amorphous InGaZnO4 of low density (5.24 g/cm³), In atom (bonded to 5 O; 3.33 Å from the defect) at interstitial H (charge -1; as a hydroxyl; nearest metals Ga at 2.4 Å, Zn at 2.8 Å, In at 2.9 Å, Ga at 3.0 Å and Ga at 3.2 Å) by HSE06 on r2SCAN geometries (remark: such values missed their lab check, which had only other elements; a learned potential made the glass; it may ionize in a larger cell; metals trap two of the electrons, and in HSE06 such forms are almost never as stable as charge +1; includes a lasting rearrangement of the glass) → ¹¹⁵In quadrupolar coupling constant C_Q 219 MHz
the reaction H2* + O* → OH* + H* on Ru(10-15) precovered with 8.9 O per nm², 1.35 nm² cell by harmonic transition-state theory on RPBE//rev-vdW-DF2 (remark: the layer rearranges into a higher form than its reference, and a lower one may exist; the search may have missed a lower arrangement of the layer) → lg(kf/s⁻¹) at 200 °C, site-normalised, unit coverages 8.4, lg(kf/s⁻¹) at 300 °C, site-normalised, unit coverages 9.0, lg(kf/s⁻¹) at 400 °C, site-normalised, unit coverages 9.5, base-10 logarithm of the per-site reverse rate constant in s⁻¹ at 300 °C and unit coverages 1.1
amorphous SiO2 with 4.1 OH per nm², reaction O-H* + SiH3(NiPr2) → O-SiH3* + HNiPr2 (first ligand exchange), 1.45 nm² cell by rev-vdW-DF2//r2SCAN+rVV10 (remark: not checked against measurements; one patch of a glass that a learned potential made; the reference surface relaxed to a lower form) → binding energy before reaction (negative if bound) -1.06 eV, overall reaction energy, from separated reactants to separated products -0.66 eV, energy of reaction from isolated reactants to isolated products, at the best site identified -0.79 eV, product-complex energy relative to the separated reactants (products adsorbed, not yet desorbed) -1.09 eV, desorption energy of the gaseous product 0.43 eV
diamond cubic Si in Fd-3m, point defect Alᵢ, charge +2, spin 1/2, about Td symmetry, nucleus: Al with 10 Si at 2.48 to 2.77 Å, part of the defect and with the most spin by PBEsol on HSE06 geometries (remark: another electronic state than HSE06's; not a gapped ground state in this method; the isotropic part lacks core polarization) → ²⁷Al Fermi contact coupling A_iso 1.06 MHz, axial hyperfine coupling constant b of ²⁷Al with A∥ = a + 2b 0.00 MHz
orthorhombic HfO₂ in Pca2₁, point defect Br_O, Wyckoff 4a site, coordinated by 3 Hf and 1 O, mean neighbour distance 2.21 Å by HSE06 (remark: this charge state isn't settled) → r_min(Br–Hf), charge state q = +1 2.43 Å, bromine displacement from the lattice site in the +1 charge state 0.34 Å, r_min(Br–Hf), charge state q = -1 2.46 Å, bromine displacement from the lattice site in the -1 charge state 0.32 Å, r_min(Br–Hf), charge state q = -2 2.48 Å, bromine displacement from the lattice site in the -2 charge state 0.30 Å